DFT results

We ran r²SCAN on the (110) facet of tetragonal Ru2AlSi (P4/mmm, No. 123) (t_film = 6.2 Å) and found that its mean distance to the nearest neighbour is 2.499 Å, its distance between the film's outermost nuclei is 4.167 Å and its shortest distance between two atoms is 2.462 Å. When the (11-20) facet of rhombohedral AuCoO2 (R-3m, No. 166) (t_film = 12.9 Å) is calculated with r²SCAN, the mean distance to the nearest neighbour is 1.938 Å, the distance between the film's outermost nuclei is 11.54 Å and the shortest distance between two atoms is 1.842 Å. When the (010) facet of monoclinic Sr2AgAl (P21/m, No. 11) (t_film = 9.3 Å) is calculated with r²SCAN, the mean distance to the nearest neighbour is 2.953 Å, the distance between the film's outermost nuclei is 7.131 Å and the shortest distance between two atoms is 2.543 Å. We ran r²SCAN on the (110) facet of tetragonal HfTiAg2 (P4mm, No. 99) (t_film = 9.4 Å) and found that its mean distance to the nearest neighbour is 2.756 Å, its distance between the film's outermost nuclei is 7.256 Å and its shortest distance between two atoms is 2.644 Å. When the (11-20) facet of trigonal PtCu2 (P-3m1, No. 164) (t_film = 4.0 Å) is calculated with r²SCAN, the mean distance to the nearest neighbour is 2.500 Å, the distance between the film's outermost nuclei is 2.637 Å and the shortest distance between two atoms is 2.349 Å. When the (100) facet of tetragonal CdHg2ZnS4 (I-42m, No. 121) (t_film = 11.5 Å) is calculated with HSE, the mean distance to the nearest neighbour is 2.368 Å, the distance between the film's outermost nuclei is 11.87 Å and the shortest distance between two atoms is 2.259 Å. We ran GGA-PBEsol on a (001)-oriented slab of Mo2Pd3 (thickness ≈ 10 Å, indexed as {100} in the underlying cubic cell, Ag substituted for the outermost Pd) and found that its mean distance to the nearest neighbour is 2.717 Å, its height between the outermost atoms is 8.290 Å and its distance from a replaced site to the nearest atom of the rest of the film is 2.860 Å. When the (110) facet of cubic Li2PtAl (F-43m, No. 216) (t_film = 8.5 Å) is calculated with r²SCAN, the mean distance to the nearest neighbour is 2.527 Å, the distance between the film's outermost nuclei is 6.932 Å and the shortest distance between two atoms is 2.450 Å.